Computed values

With DFT-r2SCAN, we obtain for Y6SiP2Se3 (space group C2/m) a real part ε_1 of the complex permittivity for 633 nm light of 4.8 and an ε_2 at 633 nm of 6.3.
Calculations on Zr2ZnSi2 (space group C2/m) with DFT-r2SCAN yield a real part ε_1 of the complex permittivity for 633 nm light of 5.1 and an ε_2 at 633 nm of 20.